{"compound": "Lu₂Au₃", "space_group": "I4/mmm, No. 139", "method": "DFT (r2SCAN)", "net magnetic moment [μB per atom]": 0.00}
{"compound": "Ti₂B₂C", "space_group": "R-3m, No. 166", "method": "DFT (LDA)", "net magnetic moment [μB per atom]": 0.00}